Formula & System & Method & Remark & Result \\
\hline
hexagonal GaN & K$_{\mathrm{Ga}}$, net charge -2 e & r2SCAN & such values missed their lab check, which had only other elements & initial-state Ga 2p binding-energy shift from the perfect crystal (mean over 8 atoms 3.2 Å from the defect's centre, the lower in value of 2 sorts there) -0.92 eV; initial-state Ga 2p binding-energy shift from the perfect crystal (mean over 3 atoms 3.2 Å from the defect's centre, the higher in value of 2 sorts there) -0.84 eV \\
cubic AsGa & Sn$_{\mathrm{Ga}}$–N$_{\mathrm{As}}$ pair, net charge -1 e & r2SCAN & such values missed their lab check, which had only other elements; one k-point can split like atoms by about 0.3 eV & initial-state Ga 2p binding-energy shift from the perfect crystal (mean over 3 atoms 2.5 Å from the defect's centre) -0.31 eV; initial-state Ga 2p binding-energy shift from the perfect crystal (mean over 2 atoms 5.6 Å from the defect's centre) -0.30 eV \\